Computed values

Bi3Au2Sb (space group No. 148) was studied in r2SCAN+rVV10, where its average volume per atom equals 27.1 Å^3/atom.